First-principles data

crystal  system  method  remark  result
pristine (110) surface of rutile SnO2  ordered monolayer of the amine C8H19N (R-NH2 → RNH2*, R = octyl), packing density 2.33 molecules/nm², 1 per supercell  optB88-vdW on rev-vdW-DF2 geometries  this kind of calculation missed its lab check; sensitive to the slab's thickness; such changes were mostly too negative  ΔWF upon coating (vacuum-level offset, band bending not included) -2.20 eV
pristine (1-102) face of the α polymorph of Al2O3  ordered monolayer of the amine C18H39N (R-NH2 → RNH2*, R = octadecyl), packing density 2.74 molecules/nm², 2 per supercell  optB88-vdW on rev-vdW-DF2 geometries  this kind of calculation missed its lab check; such changes were mostly too negative  ΔWF upon coating (vacuum-level offset, band bending not included) -1.84 eV
uncoated wurtzite-phase ZnO (10-10)  ordered monolayer of the sulfonic acid C8H18O3S (R-SO3H → RSO3* + H*, R = octyl, H* on a surface anion), packing density 2.98 molecules/nm², 1 per supercell  r2SCAN+rVV10 on rev-vdW-DF2 geometries  this kind of calculation missed its lab check; such changes were mostly too negative  ΔWF upon coating (vacuum-level offset, band bending not included) 0.19 eV
unmodified aluminum (111)  ordered monolayer of the phosphonic acid C6H6F9O3P (R-PO(OH)2 → RPO3H* + ½ H2, R = 1H,1H,2H,2H-perfluorohexyl), packing density 2.9 molecules/nm², 1 per supercell  optB88-vdW on rev-vdW-DF2 geometries  this kind of calculation missed its lab check; such changes were mostly too negative; noisy by about 0.05 eV; a thicker slab binds a little more weakly  work function difference (coated minus uncoated) -0.36 eV
bare tetragonal SrTiO3(001), TiO2-ended  ordered monolayer of the sulfonic acid C4H10O3S (R-SO3H → RSO3* + H*, R = butyl, H* on a surface anion), packing density 2.2 molecules/nm², 2 per supercell  r2SCAN+rVV10 on rev-vdW-DF2 geometries  this kind of calculation missed its lab check; such changes were mostly too negative  ΔWF upon coating (vacuum-level offset, band bending not included) -0.04 eV
clean AlN(10-10) surface  ordered monolayer of the carboxylic acid C13H26O2 (R-COOH → RCOO* + H*, R = dodecyl, H* on a surface anion), packing density 2.59 molecules/nm², 2 per supercell  optB88-vdW on rev-vdW-DF2 geometries  this kind of calculation missed its lab check; such changes were mostly too negative  ΔWF upon coating (vacuum-level offset, band bending not included) -1.49 eV
Si(111), with one OH on each top Si atom  ordered monolayer of the aminosilane C10H17NSi (O-H* + R-SiMe2(NMe2) → O-SiMe2R* + HNMe2, R = phenyl), packing density 2.61 molecules/nm², 2 per supercell  BEEF-vdW on rev-vdW-DF2 geometries  this kind of calculation missed its lab check; such changes were mostly too negative  ΔWF upon coating (vacuum-level offset, band bending not included) -0.14 eV
bare monoclinic HfO2(001)  ordered monolayer of the phosphonic acid C11H23O3P (R-PO(OH)2 → RPO3H* + H*, R = undec-10-enyl, H* on a surface anion), 3.79 molecules per nm², 1 per cell  BEEF-vdW on rev-vdW-DF2 geometries  this kind of calculation missed its lab check; such changes were mostly too negative; the surface may rebuild to a lower form; includes a rearrangement of the surface  ΔWF upon coating (vacuum-level offset, band bending not included) -1.22 eV